Compound; Space group; Case; Theory; Remark; Result
SiClCH₃* → SiCH₃* + Cl* on Ni(111); -; -; r2SCAN+rVV10//rev-vdW-DF2; not checked against measurements; reaction energy for separately adsorbed reactants and products -0.59 eV
TiSi₂(001) (Strukturbericht C54, clean surface); -; "C atom (bonded to 2 H and C, and to Si and Ti of the surface; one of 2 alike) of intact adsorbed C2H4, at a coverage of 0.64/nm²"; PBEsol ΔSCF on r2SCAN+rVV10 geometries; "not checked against measurements; the thin slab distorts; the surface is metastable, as it has a lower form"; chemical shift of the carbon 1s binding energy relative to C with 2 H and one C as neighbours in C₂H₄ vapour after adding the work function of the surface without adsorbate -2.57 eV
H interstitial in amorphous In-Ga-Zn-O (In:Ga:Zn = 1:2:1); -; N = 171 atoms, sample 4; HISS + transition-state theory with r2SCAN prefactors; "a learned potential made the glass; the activation energy is too high, to judge by measurements"; "activation energy of the defect's diffusivity at charge +1, 100 to 400 °C 1.27 eV; log10 of the diffusion pre-exponential factor D0 in cm²/s, charge state +1, 100 to 400 °C -1.7"
β-Si3N4(0001) with 6.0 F and 6.0 NH per nm²; -; etch step (*N)2(*NH)SiF + CHF3(g) → (*N)2SiF2···*NH(CHF2) (CHF3 adding across the Si-N back bond (to *NH)), 1.50 nm² cell; transition-state theory on HSE06-D3(BJ)//r2SCAN+rVV10 with a ωB97M-V cluster correction; r2SCAN+rVV10 missed its lab check on barriers; "log10 of the elementary-step rate per free surface site in s⁻¹ from the gas at p = 1 Torr and T = 25 °C -64.2; log10 of the elementary-step rate per free surface site in s⁻¹ from the gas at p = 1 Torr and T = 250 °C -36.6; log10 of the elementary-step rate per free surface site in s⁻¹ from the gas at p = 1 Torr and T = 600 °C -21.7; log₁₀[k(25 °C)/s⁻¹] for reaction from the adsorbed complex -56.5; log₁₀[k(250 °C)/s⁻¹] for reaction from the adsorbed complex -27.7"
HF₂⁻ attack on Si(GeH₃)₃–H (molecular model of SiGe) in water with rupture of the Si–H bond; -; associative pathway, 3 additional explicit waters, etchant concentration 1 mol/L; PBE0-D3(BJ)/SMD//B3LYP-D4; "this method missed its lab check; the change with temperature is unreliable"; log10(k_Eyring/s⁻¹) per bond at 80 °C with 1 mol/L etchant -2.5
O⁻ + SeOBr dissociation channel of isolated SeO₂Br⁻; -; -; ωB97M-V//ωB97X-D3(BJ); not checked against measurements; ΔE of dissociation at 0 K 5.38 eV
Co(CO)₄* dissociation into Co(CO)₃* and CO* on the Al/Co-terminated CoAl(110) surface; -; -; r2SCAN+rVV10//rev-vdW-DF2; "this method puts whole depositions too far uphill; the slab's lower magnetic state isn't used"; reaction energy for separately adsorbed reactants and products -0.96 eV
vanadium aluminium carbide; P6₃/mmc; ruthenium substitutional on aluminum; r²SCAN; not checked against measurements; solution energy of Ru relative to bulk Ru and bulk Al 0.66 eV
pristine (100) surface of TiN; -; "reaction MoCl5 → MoCl4* + Cl* at a full inhibitor layer of ethanol (bound by EtOH → C2H5O* + ½ H2; 6.7 per nm²), 1.78 nm² slab cell, gas phase at 10 Pa"; transition-state theory on rev-vdW-DF2//r2SCAN+rVV10; "not checked against measurements; a product has no bond to the surface, and might desorb; an unconfirmed saddle; each molecule is taken to wait as the bound ion; the adsorbed precursor is ionized, so this holds only at about one per cell; the product can fall back, so it assumes a further step that takes 1 s; with estimated vibrations"; "base-10 logarithm of the per-site net rate in s⁻¹ at 250 °C, assuming no competing reactions -5.4; base-10 logarithm of the per-site net rate in s⁻¹ at 400 °C, assuming no competing reactions -7.5; base-10 logarithm of the per-site net rate in s⁻¹ at 550 °C, assuming no competing reactions -8.9"
freestanding (010)-oriented monoclinic HfO₂ (P21/c) thin film with a thickness of 6 cation layers; -; 1 O_ads (peroxide)/26 Å² on each face; r2SCAN+rVV10; not checked against measurements; "percentage change from bulk in the separation of cation layers 1 and 2 (labelled from the surface inwards, mean of upper and lower faces) -8.8 %; percentage change from bulk in the separation of cation layers 2 and 3 (labelled from the surface inwards, mean of upper and lower faces) 1.8 %; percentage change from bulk in the separation of cation layers 3 and 4 (labelled from the surface inwards, mean of upper and lower faces) -0.8 %"
hydroxylated rutile SnO₂(110) with 4.7 terminal and 4.7 bridging OH groups per nm²; -; reaction OH* + MeSO3H → O3SMe* + H2O (surface group's replacement), in-plane supercell area 1.29 nm²; RPBE//r2SCAN+rVV10; "not checked against measurements; sensitive to the slab's thickness"; "E_ads before reaction (negative = bound) -0.10 eV; E_rxn (separated products vs. separated reactants) -0.04 eV; reaction energy at the most stable site found, from separated reactants to separated products -0.16 eV; energy of the adsorbed products relative to the separated reactants, before desorption -0.30 eV; ΔE_des of the gaseous product 0.26 eV"
dication [Cd(C₂H₃N₃)(H₂O)₅]²⁺ in water; -; "octahedral, singlet, ligand bound by 1 ring N, protonated at ring N; ligand, in any protonation state: 1,2,4-triazole"; ωB97M-V/SMD//B3LYP-D4 with no outer waters; -; "Cd–N(ring) WBI 0.17; lowest Cd–OH2 Wiberg bond index 0.09; maximum Cd–OH₂ Wiberg bond index 0.11"
isolated Al⁰–Hf⁰ atom pair; -; spin treatment: unrestricted, state: lowest found; scalar-relativistic CCSD(T); unlike r2SCAN's; "net number of unpaired spins at a separation of 0.6 Å 1; net number of unpaired spins at a separation of 1.1 Å 1"
the aqueous cleavage of the Ge-O bond of Ge(OH)3-OGe(OH)3 (a cluster model of GeO2) by H3PO4; -; 3 further explicit waters, etchant at 1 mol/L, associative path; PBE0-D3(BJ)/SMD//B3LYP-D4; "this method missed its lab check; the change with temperature is unreliable"; "log10(k_Eyring/s⁻¹) per bond at 80 °C with 1 mol/L etchant 6.3; log10(k_Eyring/s⁻¹) per bond at 160 °C with 1 mol/L etchant 5.1"
elemental silicon; -; substitutional gallium adjacent to substitutional aluminum, charge -1, spin 1/2, about C3v symmetry, nucleus: Si with 3 Si at 2.34 to 2.35 Å and 1 Al at 2.41 Å, 4.04 Å from the atom with the most spin, mean of 3 alike; r2SCAN on HSE06 geometries; the isotropic part lacks core polarization; "isotropic hyperfine interaction with the ²⁹Si nucleus -13.5 MHz; ²⁹Si anisotropic hyperfine parameter b (with A∥ = a + 2b) -2.67 MHz"
H⁻ + AsO dissociation channel of isolated As(O)H⁻; -; -; ωB97M-V//ωB97X-D3(BJ); not checked against measurements; ΔE of dissociation at 0 K 3.03 eV